Simulation summary

| Crystal | Case | Theory | Remark | Result |
|---|---|---|---|---|
| a free-standing (-111) film of 5 cation layers cut from monoclinic (P21/c) HfO2 | with 6 H2O taken up on each face per 44 Å² cell | r²SCAN+rVV10 | not checked against measurements | relative change in interlayer spacing from the bulk value for cation layers 1 and 2 (layer 1 at the surface, mean of the two faces) 0.0 %; relative change in interlayer spacing from the bulk value for cation layers 2 and 3 (layer 1 at the surface, mean of the two faces) 0.2 % |
| vacuum-separated Hf₀.₅Zr₀.₅O₂ (111) slab containing 5 cation layers and constructed from the monoclinic structure (space group P21/c) | Hf/Zr alternating plane by plane, after adsorption of 3 HCl per side per 49 Å² cell | r²SCAN+rVV10 | not checked against measurements | relative change in interlayer spacing from the bulk value for cation layers 1 and 2 (layer 1 at the surface, mean of the two faces) 0.7 %; relative change in interlayer spacing from the bulk value for cation layers 2 and 3 (layer 1 at the surface, mean of the two faces) 0.5 % |
| substrate-free ZrO₂ film with a thickness of 5 cation layers, cut parallel to the (101) plane of the polar Pca21 crystal | bulk polarization along c, pristine surfaces | r²SCAN+rVV10 | this method missed its lab check; it may have no barrier to the lower form; only metastable | deviation of the cation interplanar spacing d_1,2 from its bulk value (planes indexed from the surface with positive polarization charge) 1.0 %; deviation of the cation interplanar spacing d_2,3 from its bulk value (planes indexed from the surface with positive polarization charge) -6.1 %; deviation of the cation interplanar spacing d_3,4 from its bulk value (planes indexed from the surface with positive polarization charge) -1.0 %; deviation of the cation interplanar spacing d_4,5 from its bulk value (planes indexed from the surface with positive polarization charge) -6.4 % |
| free-standing (100) film of 6 cation layers cut from body-centred tetragonal (P42/mnm) ZnO | 2×1 slab with HF adsorbed on both sides, 2 per 36 Å² on each, indexed to a 5.5 × 5.5 × 3.3 Å cell | r²SCAN+rVV10 | not checked against measurements | relative change in interlayer spacing from the bulk value for cation layers 1 and 2 (layer 1 at the surface, mean of the two faces) 1.4 %; relative change in interlayer spacing from the bulk value for cation layers 2 and 3 (layer 1 at the surface, mean of the two faces) 0.1 %; relative change in interlayer spacing from the bulk value for cation layers 3 and 4 (layer 1 at the surface, mean of the two faces) 0.0 % |